Simulation summary

r2SCAN predicts that argon at the (10-11)[1-210] symmetric tilt grain boundary in hcp ruthenium (one solute atom per 0.66 nm²) (remark: this method missed its lab check) has a segregation energy from a substitutional site in bulk Ru (negative if bound) (most stable site) of -0.96 eV.